- tetragonal lead titanate [P4mm, no. 99], silver-for-titanium substitution: HSE06 (remark: this charge state isn't settled) distance between Ag and its nearest neighbor O in the +3 charge state 1.95 Å, off-center distance of the Ag dopant, charge state +3 0.28 Å, distance between Ag and its nearest neighbor O in the +1 charge state 1.99 Å, off-center distance of the Ag dopant, charge state +1 0.24 Å, distance between Ag and its nearest neighbor O in the -1 charge state 1.98 Å, off-center distance of the Ag dopant, charge state -1 0.21 Å
- α-quartz SiO2(10-10) with 7.6 vicinal silanols per nm², after adsorbing 3.1 HF per nm², 1.31 nm² cell: r2SCAN+rVV10 mean Bader charge before modification of surface Si bonded to 1 F of the added atoms 3.36 e, post-modification mean Bader charge of surface Si bound to 1 added F 3.37 e, avg. Si-O back bond length, surface before modification, intact bonds, surface Si with 1 added F 1.616 Å, mean Si–O back-bond length after modification, intact back bonds of surface Si bonded to 1 added F 1.605 Å
- Ir(111), with a quarter layer of O in fcc hollows (2×2), Cl atom (bonded to W, and to Ir of the surface; Cl-W 2.82 Å, Cl-surface Ir 2.34 Å) of intact adsorbed WOCl4, coverage 0.98 per nm²: r2SCAN+rVV10 (remark: partly dissociated, with a bond stretched by over 18%; at best metastable, as a reacted form is lower; a bond of the surface opens) vertical position with respect to the top non-H surface atom prior to adsorption 1.1 Å
- amorphous Ta2O5 surface with 4.7 OH nm⁻², etch step *Ta + *OH + HCl(g) → *Ta-Cl + H2O(g) (HCl turning OH into H2O), 1.27 nm² cell: RPBE//r2SCAN+rVV10 (remark: not checked against measurements; a better way to the gas may need less; one patch of a glass that a learned potential made; the surface is metastable, as it has a lower form) energy of the desorbed gaseous product relative to its adsorbed state 0.68 eV
- F-43m ZnSe containing 3.4×10²⁰ cm⁻³ of Li_Zn defects (1.56% of Zn sites), periodic array of neutral dopants, at the undoped r2SCAN lattice: r²SCAN (remark: the same calculation in HSE06 missed its lab check) spin-orbit-induced change in the Drude effective mass of the dopant-free host with the same number of holes in rigid bands 15 %
- gas-phase dissociative ionization e⁻ + MgPhCl → MgPh⁺ + Cl + 2 e⁻: CCSD(T)//ωB97X-D3(BJ) (remark: not checked against measurements) minimum energy thermochemically required for the reaction at 0 K 11.45 eV
- reaction (CH3)2NNH2* → N(CH3)2* + NH2* on Ru(0001) precovered with 3.1 Me-amd per nm², 1.59 nm² cell, Me-amd: N,N'-dimethylacetamidinate: r2SCAN+rVV10//rev-vdW-DF2 (remark: the same calculation in rev-vdW-DF2 missed its lab check on clean surfaces' barriers; the barrier may be too high, as the path starts above the reactants' lowest state) Ea from the adsorbed reactant 1.06 eV, TS energy vs. gas-phase reactant 0.44 eV
- gaseous Mo(vtms)(CO)4, name: tetracarbonyl(vinyltrimethylsilane)molybdenum: G0W0@ωB97X-D3(BJ)//ωB97X-D3(BJ) (remark: not checked against measurements; a structure keeps a stray imaginary mode) negative of the energy of occupied level 1 relative to vacuum, counted from the highest, degenerate levels grouped 7.5 eV, negative of the energy of occupied level 2 relative to vacuum, counted from the highest, degenerate levels grouped 7.7 eV, negative of the energy of occupied level 3 relative to vacuum, counted from the highest, degenerate levels grouped 7.9 eV, negative of the energy of occupied level 4 relative to vacuum, counted from the highest, degenerate levels grouped 10.6 eV, negative of the energy of occupied level 5 relative to vacuum, counted from the highest, degenerate levels grouped 11.4 eV, negative of the energy of occupied level 6 relative to vacuum, counted from the highest, degenerate levels grouped 11.9 eV
- Sc-doped polar orthorhombic HfO2 (Pca2₁) with Sc on 12.5% of cation sites and charge-compensating vacancies on 3.12% of O sites, (111) film at -2% biaxial strain, one quasi-random Hf28Sc4O62 cell, uniform polarization reversal with the polar and spacer layers swapping roles: r2SCAN+rVV10 V/N_cation at the transition state 32.95 Å3, theoretical bandgap energy (at the transition state) 3.64 eV
- silicon (Si), complex formed by a vanadium interstitial defect and a substitutional gold dopant, charge -1, spin 3/2, about C3v symmetry, nucleus: Si with 4 Si at 2.32 to 2.43 Å and 1 V at 2.49 Å, 2.49 Å from the atom with the most spin, mean of 3 alike: r2SCAN on HSE06 geometries (remark: sensitive to the k-mesh; the isotropic part lacks core polarization) ²⁹Si isotropic hyperfine coupling constant 17.0 MHz, b(²⁹Si) (A∥ = a + 2b) 0.71 MHz
- gas-phase dissociative ionization e⁻ + SbCl2(OSiMe3) → SbCl(OSiMe3) + Cl⁺ + 2 e⁻: B2GP-PLYP-D3(BJ)//ωB97X-D3(BJ) (remark: not checked against measurements) minimum energy thermochemically required for the reaction at 0 K 16.38 eV
- amorphous Ga-Zn oxide (Ga:Zn = 5:1), O atom (neighbours Ga at 1.83 Å (which has 4 O), Ga at 1.83 Å (4 O), Ga at 1.98 Å (5 O)), defect-free, quenched sample 7, 1 eV broadening, energy scale calibrated to ZnO's measured peak: LAK with a full core hole on r2SCAN geometries (remark: not checked against measurements; a learned potential made the glass) O K-edge XAS peak cross-section (1st of 4 peaks) 0.98 Mb, O K-edge absorption cross section at the 2nd of 4 peaks 0.98 Mb, σ_peak (O K-edge XAS, peak 3 of 4) 0.75 Mb, O K-edge NEXAFS peak height (absolute cross section, 4th of 4 peaks) 0.39 Mb
- Cu [Fm-3m], cleavage through a sheet of Hf on Cu sites in the (100) plane, 3.92 Hf per nm² or 1 per 4 primitive cells of the plane, neutral cell, cut between atomic planes 1.79 Å apart, with Hf on the relaxed surface after cleaving: r²SCAN Hf Bader charge 1.41 e, shortest Hf-Cu interatomic distance 2.567 Å, signed perpendicular distance Δz of Hf above the outermost atom of the host 0.30 Å
- bare tetragonal W2N(001), of the β-Mo2N type, ordered monolayer of the amine C4H11N (R-NH2 → RNH2*, R = butyl): BEEF-vdW on rev-vdW-DF2 geometries (remark: this kind of calculation missed its lab check) molecular surface concentration (3.64 or 5.46, whichever has the lower energy per molecule) 3.64 molecules/nm²
- amorphous GaZnO_x (Ga/Zn = 1/1), Ga atom (bonded to 4 O at 1.80 to 1.87 Å) (the lower in coupling of 2 such), defect-free, quenched sample 7: r²SCAN (remark: such values missed their lab check; a learned potential made the glass) C_Q(⁷¹Ga) -23.6 MHz, quadrupole asymmetry parameter η 0.41
- Ge–H bond oxidation in GeH2(GeH3)-H (germanium cluster model) by aqueous H2SO5, 3 further explicit waters, etchant at 1 mol/L, its parts already together, one-step oxidation: ωB97M-V/SMD//B3LYP-D4 (remark: this method missed its lab check) electronic energy of the reactant complex relative to the isolated reactants -12.6 kJ mol⁻¹, product complex (PC) electronic energy relative to infinitely separated reactants -427.3 kJ mol⁻¹
- rutile tin dioxide, complex formed by an indium-for-tin substitution and a fluorine-for-oxygen substitution, charge +1, spin 1/2, about Cs symmetry, nucleus: Sn with 6 O at 2.05 to 2.08 Å, 4.87 Å from the atom with the most spin, mean of 2 alike: DD-PBE0 on HSE06 geometries site spin magnetisation (Voronoi-cell integration) 0.000 electrons
- aqueous [TiCl(OH)(H2O)4]²⁺ + e⁻ = [TiCl(OH)(H2O)4]⁺: PBE0-D3(BJ)/SMD//B3LYP-D4 with no outer waters and a literature proton hydration energy (remark: the same calculation in ωB97M-V/SMD missed its lab check; the method's mean absolute error on like measurements is 0.38 V) standard reduction potential on the SHE scale 0.74 V
- dissociation of adsorbed SiH3Cl into adsorbed SiH2Cl and H on CH2CHCH2-precovered Ni/Si-terminated NiSi(111) (1.7 CH2CHCH2/nm²), 1.16 nm² cell: harmonic transition-state theory on optB88-vdW//rev-vdW-DF2 (remark: the same calculation in rev-vdW-DF2 missed its lab check on clean surfaces' barriers; the barrier may be too low, as DFT didn't follow the whole path) log10 k_fwd (s⁻¹) at 200 °C 13.0, log10 k_fwd (s⁻¹) at 300 °C 13.1, log10 k_fwd (s⁻¹) at 400 °C 13.1, lg(k_rev/s⁻¹) at 300 °C, site-normalised, unit coverages 2.1, log10 of the reactive uptake coefficient at 300 °C, excluding site blocking by the layer -0.1
- amorphous InGaO_x (In/Ga = 1/2), In atom (bonded to 5 O; to 6 O without the defect; 3.47 Å from the defect) at interstitial H (charge -1; as a hydroxyl; nearest metals Ga at 2.3 Å, Ga at 2.5 Å, Ga at 2.5 Å, Ga at 2.6 Å and In at 3.0 Å): LAK on r2SCAN geometries (remark: such values missed their lab check, which had only other elements; a learned potential made the glass; metals trap two of the electrons, and in HSE06 such forms are almost never as stable as charge +1; includes a lasting rearrangement of the glass) ¹¹⁵In quadrupole coupling C_Q (eQV_zz/h) -117 MHz
- antipolar orthorhombic (Pbca) HfO2 with Sc on 12.5% of the cation sites and W on 6.25% of the cation sites, stress-free, one quasi-random Hf26Sc4W2O64 cell: HSE06 on r2SCAN+rVV10 geometries (remark: not checked against measurements) energy of the highest filled state with respect to the polar Pca2_1 phase's, with the anions as the alignment reference -0.10 eV, CBM position referenced to the CBM of the polar Pca21 phase, using anion alignment -0.11 eV
- cluster of 6 Re atoms on the bare MgO(100) surface, lowest heaped or upright form: r2SCAN+rVV10 shortest Re-Re bond length in the cluster 2.39 Å, minimum distance to surface O atoms 2.02 Å, sum of the Bader charges of the cluster atoms -0.33 e, net Hirshfeld spin moment of the cluster 1.8 μ_B, metal–support adhesion energy of the whole cluster, with the free cluster held in its adsorbed shape (positive if bound) 4.97 eV
- a-InGaZnO4 (cooling rate 270 K/ps), O atom (of a hydroxyl; neighbours Zn at 2.04 Å (which has 5 O), Zn at 2.06 Å (4 O), In at 2.21 Å (5 O); H at 0.984 Å; 0.98 Å from the defect) at two interstitial H from a split H2 (charge 0; as one H on metal and a hydroxyl; the metals nearest to either H are Zn at 1.7 Å, In at 2.1 Å, Zn at 2.5 Å, Zn at 2.5 Å and In at 2.7 Å): LAK on r2SCAN geometries (remark: such values missed their lab check; a learned potential made the glass) ¹⁷O quadrupole coupling C_Q (eQV_zz/h) -5.03 MHz, quadrupole asymmetry parameter η 0.23
- corundum (alumina), complex formed by a zinc-for-aluminum substitution and a carbon-for-aluminum substitution, in its lowest form at each charge: DD-r2SCAN (remark: not checked against measurements) algebraically smallest eigenvalue of Pij, the elastic dipole tensor, in the 0 charge state (positive if the crystal expands) 5.8 eV, intermediate eigenvalue of the elastic dipole tensor in charge state 0 (positive for lattice expansion) 8.5 eV, maximum eigenvalue of the elastic dipole tensor Pij for q = 0 (positive = expansive) 16.2 eV